Formula & Space group & Functional & Formation energy [eV per atom] \\
\hline
CoIr & P$\bar{6}$m2 & r2SCAN & 0.01 \\
FeAl$_4$ & Im$\bar{3}$m & r2SCAN & -0.01 \\